DFT results

Q: What does PBEsol on HSE06 geometries give for a nitrogen interstitial in zincite (ZnO) (charge 0, spin 1/2, about Cs symmetry, nucleus: Zn with 4 O at 1.93 to 1.97 Å, 2.69 Å from the atom with the most spin, mean of 2 alike) (remark: the isotropic part lacks core polarization)?
A: The ⁶⁷Zn isotropic hyperfine interaction A_iso is 15.8 MHz and the Zn-67 anisotropic HFCC A_dip (A∥ = A_iso + 2A_dip) is 2.95 MHz.